Simulation summary

When a free-standing (010) film of 6 cation layers cut from monoclinic (P21/c) HfO2 (in-plane lattice relaxed, with areas as cut, bare) is calculated with r2SCAN+rVV10 (remark: not checked against measurements), the lower principal in-plane strain from the bulk's lattice (positive if tensile) is -2.09 %, the higher principal in-plane strain from the bulk's lattice (positive if tensile) is 0.21 % and the energy gained by relaxing the in-plane lattice is 14.5 meV per cation.
When a vacuum-separated Hf0.5Zr0.5O2 (010) slab containing 4 cation planes and constructed from the non-centrosymmetric orthorhombic structure (space group Pca2_1) (polar axis c, Hf and Zr in alternate planes, in-plane lattice relaxed, with areas as cut, bare) is calculated with r2SCAN+rVV10 (remark: not checked against measurements), the lower principal in-plane strain from the bulk's lattice (positive if tensile) is -0.99 %, the higher principal in-plane strain from the bulk's lattice (positive if tensile) is 1.91 % and the energy gained by relaxing the in-plane lattice is 11.7 meV per cation.